Calculated properties

We ran PBE on a (101̄0)-oriented surface of SiGe (space group R3̄m) (H-terminated 5.7 Å slab) and found that its nucleus-to-nucleus film thickness excluding hydrogen atoms is 4.607 Å and its closest contact distance among atoms other than hydrogen is 2.357 Å. We ran PBEsol on the (10-10) surface of hexagonal diamond Si (space group P63/mmc) (10.0 Å film, hydrogen-capped) and found that its nucleus-to-nucleus film thickness excluding hydrogen atoms is 7.682 Å and its closest contact distance among atoms other than hydrogen is 2.343 Å. When a (112̄0)-oriented surface of Si₂GeSn (space group P3m1) (H-terminated 8.1 Å slab) is calculated with PBEsol, the nucleus-to-nucleus film thickness excluding hydrogen atoms is 6.305 Å and the closest contact distance among atoms other than hydrogen is 2.359 Å. When a (110)-oriented surface of germanium-IV (H-terminated 4.9 Å slab) is calculated with LDA, the nucleus-to-nucleus film thickness excluding hydrogen atoms is 4.639 Å and the closest contact distance among atoms other than hydrogen is 2.391 Å. When the (100) surface of Ge4Si (space group C2/m) (11.4 Å film, hydrogen-capped) is calculated with LDA, the nucleus-to-nucleus film thickness excluding hydrogen atoms is 10.18 Å and the closest contact distance among atoms other than hydrogen is 2.370 Å. We ran PBEsol on the (010) surface of SnSi3 (space group Fmm2) (9.6 Å film, hydrogen-capped) and found that its nucleus-to-nucleus film thickness excluding hydrogen atoms is 8.296 Å and its closest contact distance among atoms other than hydrogen is 2.356 Å. We ran PBEsol on the (11-20) surface of SnSi2Ge3 (space group P3m1) (8.1 Å film, hydrogen-capped) and found that its nucleus-to-nucleus film thickness excluding hydrogen atoms is 6.459 Å and its closest contact distance among atoms other than hydrogen is 2.396 Å. When a (010)-oriented surface of SnGeSi₄ (space group Imm2) (H-terminated 6.0 Å slab) is calculated with r2SCAN, the nucleus-to-nucleus film thickness excluding hydrogen atoms is 4.209 Å and the closest contact distance among atoms other than hydrogen is 2.371 Å. When a (101̄0)-oriented surface of 4H-silicon carbide (space group P6₃mc) (H-terminated 8.0 Å slab) is calculated with PBEsol, the nucleus-to-nucleus film thickness excluding hydrogen atoms is 7.079 Å and the closest contact distance among atoms other than hydrogen is 1.875 Å. When a (111)-oriented surface of α-tin (space group Fd3̄m) (H-terminated 7.5 Å slab) is calculated with PBEsol, the nucleus-to-nucleus film thickness excluding hydrogen atoms is 4.587 Å and the closest contact distance among atoms other than hydrogen is 2.803 Å. When a (112̄0)-oriented surface of SnGe₃ (space group P3m1) (H-terminated 8.4 Å slab) is calculated with PBE, the nucleus-to-nucleus film thickness excluding hydrogen atoms is 6.494 Å and the closest contact distance among atoms other than hydrogen is 2.484 Å. When a (100)-oriented surface of GeSi₃ (space group C2) (H-terminated 10.1 Å slab) is calculated with PBE, the nucleus-to-nucleus film thickness excluding hydrogen atoms is 8.020 Å and the closest contact distance among atoms other than hydrogen is 2.315 Å. We ran PBEsol on the (100) surface of Sn2SiGe3 (space group Imm2) (8.3 Å film, hydrogen-capped) and found that its nucleus-to-nucleus film thickness excluding hydrogen atoms is 6.348 Å and its closest contact distance among atoms other than hydrogen is 2.391 Å. When a (110)-oriented surface of SnGe (space group F4̄3m) (H-terminated 11.0 Å slab) is calculated with PBE, the nucleus-to-nucleus film thickness excluding hydrogen atoms is 8.674 Å and the closest contact distance among atoms other than hydrogen is 2.657 Å. We ran PBE on a (100)-oriented surface of Ge₂Si (space group Pmn2₁) (H-terminated 6.0 Å slab) and found that its nucleus-to-nucleus film thickness excluding hydrogen atoms is 3.990 Å and its closest contact distance among atoms other than hydrogen is 2.410 Å. When a (0001)-oriented surface of SiSn (space group P6₃/mmc) (H-terminated 6.9 Å slab) is calculated with PBEsol, the nucleus-to-nucleus film thickness excluding hydrogen atoms is 4.012 Å and the closest contact distance among atoms other than hydrogen is 2.340 Å. When a (112̄0)-oriented surface of Sn₂GeSi (space group R3m) (H-terminated 6.5 Å slab) is calculated with PBE, the nucleus-to-nucleus film thickness excluding hydrogen atoms is 4.311 Å and the closest contact distance among atoms other than hydrogen is 2.608 Å.